Simulation summary

When O diffusion along the Σ3 (110) twist grain boundary in bcc Mo is calculated with DFT (r2SCAN) (remark: this method missed its lab check), the E_segr vs the solute in its ground-state site in bulk Mo (<0 = bound) is -1.52 eV.